Formula & Symmetry & Method & Result \\
\hline
Rh3B & Imm2 & DFT (r2SCAN) & Rh 4d PDOS per atom integrated over occupied states 8.2; barycentre of the filled part of the Rh 4d band referenced to the Fermi energy -3.00 eV; B 2p PDOS per atom integrated over occupied states 2.3; barycentre of the filled part of the B 2p band referenced to the Fermi energy -4.91 eV \\
AgSb$_3$S$_6$ & P2$_1$/m, #11 & DFT (r2SCAN) & Ag 4d PDOS per atom integrated over occupied states 9.7; barycentre of the filled part of the Ag 4d band referenced to the Fermi energy -3.55 eV; Sb 5s PDOS per atom integrated over occupied states 1.8; barycentre of the filled part of the Sb 5s band referenced to the Fermi energy -8.92 eV; Sb 5p PDOS per atom integrated over occupied states 2.4; S 3p PDOS per atom integrated over occupied states 4.6 \\
AuVSe2 & P63/mmc & DFT (r2SCAN) & Au 5d PDOS per atom integrated over occupied states 9.6; occupied Au 5d band center relative to the valence band maximum -3.59 eV; V 3d PDOS per atom integrated over occupied states 3.8; occupied V 3d band center relative to the valence band maximum -1.91 eV; Se 4p PDOS per atom integrated over occupied states 4.5; occupied Se 4p band center relative to the valence band maximum -3.76 eV \\
HgIn$_2$I$_8$ & C2/m, #12 & r2SCAN+rVV10 & Hg 5d PDOS per atom integrated over occupied states 10; occupied Hg 5d band center relative to the valence band maximum -6.16 eV; In 5s PDOS per atom integrated over occupied states 1.1; occupied In 5s band center relative to the valence band maximum -5.89 eV; In 5p PDOS per atom integrated over occupied states 1.6; I 5p PDOS per atom integrated over occupied states 5.3 \\
La3Zn4Al4 & Immm & DFT (r2SCAN) & Al 3p PDOS per atom integrated over occupied states 2.6; barycentre of the filled part of the Al 3p band referenced to the Fermi energy -2.22 eV \\
C18H15BrO3 & P21 & r2SCAN+rVV10 & C 2p PDOS per atom integrated over occupied states 2.7; occupied C 2p band center relative to the valence band maximum -5.17 eV; H 1s PDOS per atom integrated over occupied states 0.7; occupied H 1s band center relative to the valence band maximum -5.84 eV; O 2p PDOS per atom integrated over occupied states 4.2; occupied O 2p band center relative to the valence band maximum -4.81 eV \\
Sr$_2$Cu(HSeO$_3$)$_2$(SeO$_3$)$_2$ & P$\bar{1}$, #2 & r2SCAN+U & O 2p PDOS per atom integrated over occupied states 5.0; occupied O 2p band center relative to the valence band maximum -2.61 eV \\
Fr$_6$H$_5$F & C2/m, #12 & r2SCAN+rVV10 & H 1s PDOS per atom integrated over occupied states 1.6; occupied H 1s band center relative to the valence band maximum -0.65 eV; F 2p PDOS per atom integrated over occupied states 5.8; occupied F 2p band center relative to the valence band maximum -3.42 eV \\
RbCdSnCl$_5$ & C2/c, #15 & r2SCAN+rVV10 & Sn 5p PDOS per atom integrated over occupied states 1.3; Cl 3p PDOS per atom integrated over occupied states 5.6; occupied Cl 3p band center relative to the valence band maximum -2.80 eV \\
Hf$_2$CrNi$_9$ & P4/mmm, #123 & DFT (r2SCAN) & Hf 5d PDOS per atom integrated over occupied states 3.3; barycentre of the filled part of the Hf 5d band referenced to the Fermi energy -3.41 eV; Cr 3d PDOS per atom integrated over occupied states 5.0; barycentre of the filled part of the Cr 3d band referenced to the Fermi energy -2.38 eV; Ni 3d PDOS per atom integrated over occupied states 8.9; barycentre of the filled part of the Ni 3d band referenced to the Fermi energy -2.15 eV \\
BaCdSbH & P4/nmm & r2SCAN+rVV10 & Ba 5p PDOS per atom integrated over occupied states 6.0; occupied Ba 5p band center relative to the valence band maximum -13.38 eV; Cd 4d PDOS per atom integrated over occupied states 10; occupied Cd 4d band center relative to the valence band maximum -9.27 eV; Sb 5s PDOS per atom integrated over occupied states 1.8; occupied Sb 5s band center relative to the valence band maximum -9.16 eV \\
CuPtAsSe2 & Cmc21 & DFT (r2SCAN) & Cu 3d PDOS per atom integrated over occupied states 9.7; barycentre of the filled part of the Cu 3d band referenced to the Fermi energy -2.54 eV; Pt 5d PDOS per atom integrated over occupied states 8.6; barycentre of the filled part of the Pt 5d band referenced to the Fermi energy -4.55 eV; As 4s PDOS per atom integrated over occupied states 1.7; barycentre of the filled part of the As 4s band referenced to the Fermi energy -11.85 eV \\
Tl$_5$Hg$_2$I$_4$Br$_5$ & I4/mcm, #140 & r2SCAN+rVV10 & Tl 6s PDOS per atom integrated over occupied states 1.9; occupied Tl 6s band center relative to the valence band maximum -3.64 eV; Tl 6p PDOS per atom integrated over occupied states 0.9; Hg 5d PDOS per atom integrated over occupied states 10; occupied Hg 5d band center relative to the valence band maximum -6.09 eV; I 5p PDOS per atom integrated over occupied states 5.3 \\
La$_8$Ge$_3$AsTe$_4$ & R$\bar{3}$m, #166 & r2SCAN+rVV10 & La 5d PDOS per atom integrated over occupied states 2.0; La 4f PDOS per atom integrated over occupied states 0.1; barycentre of the filled part of the La 4f band referenced to the Fermi energy -1.75 eV; Ge 4s PDOS per atom integrated over occupied states 1.4; barycentre of the filled part of the Ge 4s band referenced to the Fermi energy -7.48 eV; Ge 4p PDOS per atom integrated over occupied states 3.1 \\
Ag$_3$Au$_3$In & P6$_3$/m, #176 & DFT (r2SCAN) & In 5p PDOS per atom integrated over occupied states 2.6; barycentre of the filled part of the In 5p band referenced to the Fermi energy -3.54 eV \\
Ni4GeVO8 & I-4m2 & r2SCAN+U & V 3d PDOS per atom integrated over occupied states 3.0; occupied V 3d band center relative to the valence band maximum -3.85 eV; O 2p PDOS per atom integrated over occupied states 5.1; occupied O 2p band center relative to the valence band maximum -4.69 eV \\
Sc$_2$Pd$_3$In$_5$ & Cmc2$_1$, #36 & DFT (r2SCAN) & In 5p PDOS per atom integrated over occupied states 2.2; barycentre of the filled part of the In 5p band referenced to the Fermi energy -3.05 eV \\
SrNiIrSn$_2$ & I$\bar{4}$m2, #119 & DFT (r2SCAN) & Sn 5p PDOS per atom integrated over occupied states 3.1; barycentre of the filled part of the Sn 5p band referenced to the Fermi energy -3.17 eV \\
La$_2$InRhO$_6$ & P2$_1$/c, #14 & DFT (r2SCAN) & In 5p PDOS per atom integrated over occupied states 0.7; occupied In 5p band center relative to the valence band maximum -4.62 eV; Rh 4d PDOS per atom integrated over occupied states 7.3; occupied Rh 4d band center relative to the valence band maximum -2.21 eV; O 2p PDOS per atom integrated over occupied states 4.8; occupied O 2p band center relative to the valence band maximum -3.38 eV \\
C$_8$H$_{15}$FN$_6$O$_4$S & P$\bar{1}$, #2 & r2SCAN+rVV10 & C 2p PDOS per atom integrated over occupied states 2.4; occupied C 2p band center relative to the valence band maximum -5.89 eV; H 1s PDOS per atom integrated over occupied states 0.6; occupied H 1s band center relative to the valence band maximum -6.70 eV; O 2p PDOS per atom integrated over occupied states 4.8; occupied O 2p band center relative to the valence band maximum -3.00 eV \\
La$_3$Ni$_8$Ga & R3m, #160 & DFT (r2SCAN) & La 5d PDOS per atom integrated over occupied states 2.6; barycentre of the filled part of the La 5d band referenced to the Fermi energy -2.93 eV; La 4f PDOS per atom integrated over occupied states 0.3; barycentre of the filled part of the La 4f band referenced to the Fermi energy -1.91 eV; Ni 3d PDOS per atom integrated over occupied states 8.8; barycentre of the filled part of the Ni 3d band referenced to the Fermi energy -1.88 eV \\
YCoAg & Cmcm, #63 & DFT (r2SCAN) & Y 4d PDOS per atom integrated over occupied states 2.2; barycentre of the filled part of the Y 4d band referenced to the Fermi energy -2.03 eV; Co 3d PDOS per atom integrated over occupied states 7.8; barycentre of the filled part of the Co 3d band referenced to the Fermi energy -2.18 eV; Ag 4d PDOS per atom integrated over occupied states 9.8; barycentre of the filled part of the Ag 4d band referenced to the Fermi energy -4.92 eV \\
SrAg$_3$Ga$_3$ & P2$_1$/m, #11 & DFT (r2SCAN) & Ag 4d PDOS per atom integrated over occupied states 9.8; barycentre of the filled part of the Ag 4d band referenced to the Fermi energy -5.10 eV; Ga 4s PDOS per atom integrated over occupied states 1.3; barycentre of the filled part of the Ga 4s band referenced to the Fermi energy -6.25 eV; Ga 4p PDOS per atom integrated over occupied states 2.5; barycentre of the filled part of the Ga 4p band referenced to the Fermi energy -2.89 eV \\
HfRh$_2$Pt & P4/mmm, #123 & DFT (r2SCAN) & Hf 5d PDOS per atom integrated over occupied states 2.9; barycentre of the filled part of the Hf 5d band referenced to the Fermi energy -3.16 eV; Rh 4d PDOS per atom integrated over occupied states 8.2; barycentre of the filled part of the Rh 4d band referenced to the Fermi energy -2.63 eV; Pt 5d PDOS per atom integrated over occupied states 8.8; barycentre of the filled part of the Pt 5d band referenced to the Fermi energy -3.83 eV \\